Calculated properties

[PBEsol ΔSCF on r²SCAN+rVV10 geometries] hydroxylated α-cristobalite SiO2(101) (single silanols, 4.9 OH/nm²), C atom (in C2F4; bonded to 2 F and C, and to Si of the surface) of reacted C2F4 (turned into C2HF4O (with OH from the slab, on Si)), areal coverage of 0.61 per square nanometer (remark: not checked against measurements; other products may be lower): ΔBE(C 1s) vs. C bonded to 2 F and C in C2F4(g) = -1.52 eV